[vdW-DF-cx] RhPt6Ag3 in P3m1: electronic DOS in a window of about ±0.2 eV centered on the Fermi energy = 1.164 states/eV per atom, largest on-site spin moment = 0.050 μ_B
[rMS-RPBEl] Sc3Pd2Sn4 in P-6, hexagonal: electronic DOS in a window of about ±0.2 eV centered on the Fermi energy = 0.695 states/eV per atom
[r2SCAN meta-GGA] ZrRh4Ga3 in R-3m, rhombohedral: electronic DOS in a window of about ±0.2 eV centered on the Fermi energy = 0.533 states/eV per atom
[rMS-RPBEl] Sc4LiCu2Zn in R-3m, rhombohedral: electronic DOS in a window of about ±0.2 eV centered on the Fermi energy = 0.833 states/eV per atom
[HSE06 hybrid DFT] Sc3Pd2Al4 in P-6, hexagonal, keeping the Sc3Pd2In4 lattice: electronic DOS in a window of about ±0.2 eV centered on the Fermi energy = 0.265 states/eV per atom
[DFT-LDA] Co4Ta2Si3Ge in Amm2, orthorhombic: electronic DOS in a window of about ±0.2 eV centered on the Fermi energy = 0.525 states/eV per atom
[MS-B86bl] Au3Mg4 in I4/mmm: electronic DOS in a window of about ±0.2 eV centered on the Fermi energy = 0.309 states/eV per atom
[DFT (PBEsol)] HgPb2Sn2Te5 in R3m: electronic DOS in a window of about ±0.2 eV centered on the Fermi energy = 0.262 states/eV per atom